| Crystal | Space group | Theory | Result |
|---|---|---|---|
| tetragonal Pt4Zn | I4/m, No. 87 | DFT-r2SCAN | colour CIELAB (L*) 86; colour CIELAB (a*) -1; colour CIELAB (b*) 2; colour CIELAB (C*) 2 |
| hexagonal Ca2NiCu3 | P6_3/mmc, No. 194 | DFT-r2SCAN | absorption of a small sphere in water (400 to 700 nm) 26 μm²/μm³; absorption of a small sphere in water (700 to 1350 nm) 5.2 μm²/μm³ |